Formula; Space group; System; Functional; Remark; Result
Nb2AlC MAX phase; P63/mmc, hexagonal; Fe-for-Al substitution, Fe doping level: 25%; PBEsol+DMFT; -; "highest long-lived on-site d-electron moment in the paramagnetic (PM) phase 1.222 Bohr magnetons; max. d-shell μ_inst 2.166 Bohr magnetons"
Mg2Al2S2Se3; -; neutral Se vacancy (6-fold site) in a sheet, 36-atom supercell, elemental reference states; MACE-MPA-0+D3(BJ) (machine-learned potential); -; formation enthalpy 3.4 eV
BaTiO3; C2/m; (001) surface, 6.0 Å film; HISS+SOC; doubtful: it includes the strain energy of another functional's geometry; E_surf 0.8 J/m^2
Y2CBr2; R-3m; sheet, 1 layer; HSE06+D3; -; "average nearest-neighbor distance 2.676 angstrom; out-of-plane distance between the outermost atoms 6.487 angstrom; unit cell dimension a 3.742 angstrom"
CrCoPt2; P4/mmm, tetragonal; -; LDA (VWN); doubtful; "density of states N(E) averaged over approximately EF ± 0.4 eV 1.122 states/eV per atom; spin polarization near EF 71.05 %; maximum site-projected spin moment 2.306 Bohr magnetons"
Fe2Ni5; C2/c, monoclinic; -; HSE06; -; magnetization M 1.5 Bohr magnetons per atom
CoCu2Al4(010) surface; Cm, monoclinic; d_slab = 4.1 Å; LDA; doubtful; spin polarization near EF -27.70 %
Y6PAs5; C2/m, monoclinic; neutral As vacancy (site 1 of 3), 36-atom supercell; r2SCAN; -; density of states N(E) averaged over approximately EF ± 0.4 eV 0.180 states/eV per atom
La2RhBi4; P-4m2, tetragonal; Pb-for-Bi substitution (site 2 of 3), 1 out of 16; TM; doubtful: it includes the strain energy of another functional's geometry; substitutional energy 0.4 eV
V5Mn6Ga; C2/m; Ta substituting for V (site 2 of 3), 1 in 10; PBEsol; doubtful: it relaxed to a cell whose proportions differ from the given one's by over 8%; "density of states N(E) averaged over approximately EF ± 0.4 eV 0.654 states/eV per atom; spin polarization near EF -31.23 %; total spin moment per cell 3.55 Bohr magnetons; maximum site-projected spin moment 0.684 Bohr magnetons"
Cr4NiGaS8; I-4m2, tetragonal; neutral S vacancy (next to 3 Cr and 1 Ga), 28-atom supercell; r2SCAN; doubtful: the cells may be in different spin or electronic states, so their differences needn't come from the stated change; "density of states N(E) averaged over approximately EF ± 0.4 eV 0.180 states/eV per atom; spin polarization near EF -41.23 %"
Ga4Al4As6BiSb; Pm; -; PBEsol; -; formation energy referenced to the R3m phases of Ga2Al2As3Sb and Ga2Al2As3Bi 0.911 meV per atom
Au3InSbBi; P21/m; (010) surface, 6.1 Å film; r2SCAN; doubtful: it includes the strain energy of another functional's geometry; E_surf 0.5 J/m^2
plutonium(III) iodide (PuI3); Cmcm, orthorhombic; -; MVS; -; magnetization M 1.3 Bohr magnetons per atom
EuCuGa2; Cmcm, orthorhombic; -; MACE-MPA-0 (machine-learned potential); -; Debye temperature from elastic constants 227.6 K
HfAu5(010) surface; Cmmm, orthorhombic; d_slab = 6.0 Å; r2SCAN+SOC; doubtful: it includes the strain energy of another functional's geometry; E_surf 1.1 J/m^2
CeScSb(100) surface; I4/mmm, tetragonal; d_slab = 8.8 Å; PBEsol; -; work function Φ 3.2 eV
IrRhZnAl; F-43m; (110) surface, 8.4 Å film; r2SCAN; -; "average nearest-neighbor distance 2.549 angstrom; slab thickness between the outermost nuclei 6.660 angstrom; shortest interatomic distance 2.513 angstrom"
BaIr2PdGa4; R-3m, rhombohedral; neutral Ga vacancy (13-fold site), 32-atom supercell, elemental reference states; PET-OMAD-S (machine-learned potential); -; formation enthalpy 1.9 eV
MgCd2Zn3Te6; Pm, monoclinic; Cl-for-Te substitution (site 3 of 6), 1 out of 12; r2SCAN+D4; -; "calculated maximum gap around the Fermi energy 1.345 eV; calculated ε(lowest unoccupied) − ε(highest occupied) 0.000 eV"
2H-barium nickel trioxide; -; Si-for-Ni substitution, 1 out of 6; HSE06; -; "unit cell dimension a 5.650 angstrom; unit cell dimension c 4.753 angstrom; average distance from the impurity site to the 6 nearest atoms 1.787 angstrom; relative change in volume per atom -0.300 %"
CsC2N2I3; Pmmn, orthorhombic; O-for-N substitution, 1 out of 8; r2SCAN; -; "unit cell dimension a 6.819 angstrom; unit-cell parameter b 16.44 angstrom; unit cell dimension c 4.747 angstrom; mean dopant–nearest-neighbour distance 1.134 angstrom; relative change in volume per atom 1.192 %"
MoVPt2Se8; P2, monoclinic; neutral Pt vacancy (site 1 of 2), 24-atom supercell, elemental reference states; PET-OMat-S (machine-learned potential); doubtful: it includes the strain energy of another functional's geometry; formation enthalpy 2.0 eV
YPd2Si; P63/mmc, hexagonal; -; SOGGA; -; density of states N(E) averaged over approximately EF ± 0.2 eV 0.462 states/eV per atom
B19 WIr; Pmma; (001) surface, 19.2 Å film; PET-OMat-S (machine-learned potential); -; E_surf 2.5 J/m^2
IrSbP(010) surface; P21/c, monoclinic; d_slab = 9.3 Å; r2SCAN; -; "average nearest-neighbor distance 2.381 angstrom; slab thickness between the outermost nuclei 7.945 angstrom; shortest interatomic distance 2.221 angstrom"
TiSiC2; P-4m2; neutral C vacancy (next to 2 Si and 2 Ti), 32-atom cell; PBEsol; doubtful; calculated maximum gap around the Fermi energy 0.240 eV
BaPtAuAs2; P4/nmm, tetragonal; -; HSE06; -; density of states N(E) averaged over approximately EF ± 0.4 eV 0.264 states/eV per atom
CoRuP2(001) surface; P21/m, monoclinic; d_slab = 5.8 Å; optPBE-vdW; -; work function Φ 5.4 eV
Pt3Ni; Pmmm, orthorhombic; -; EV93; -; "density of states N(E) averaged over approximately EF ± 0.2 eV 1.465 states/eV per atom; avg. Fermi velocity vF 2.972 10⁵ m/s; spin polarization near EF -39.07 %; maximum site-projected spin moment 0.865 Bohr magnetons"
Ca2Y2Au3(0001) surface; R-3m, rhombohedral; d_slab = 16.3 Å; r2SCAN; -; work function Φ 2.7 eV
LaPtAlSi2; I4mm; (100) surface, 8.7 Å film; PBEsol; -; work function Φ 4.1 eV